{"compound": "amorphous InGaZnO4 (cooled at 3 K/ps)", "system": "Zn atom (bonded to 4 O at 1.94 to 2.09 Å), defect-free, quenched sample 4", "method": "r²SCAN", "remark": "such values missed their lab check; a learned potential made the glass", "nuclear quadrupole coupling constant C_Q of ⁶⁷Zn [MHz]": 30.9, "quadrupolar asymmetry parameter η_Q": 0.14}